Calculated properties

a-HfO$_2$ (6.7 F/nm²), surface F atom (bonded to Hf; 1.7 Å below the adsorbate-free surface's top heavy atom) beside intact adsorbed PH3, adsorbate coverage of 0.84 per nm² | PBEsol ΔSCF on r2SCAN+rVV10 geometries (remark: its lab check passed, but had no case like this; one small patch, and a learned potential made the glass; the surface is metastable, as it has a lower form; a bond of the surface opens) | F 1s BE (vs. E$_{vac}$ of the adsorbate-free surface, one-point calibration to experiment): 690.34 eV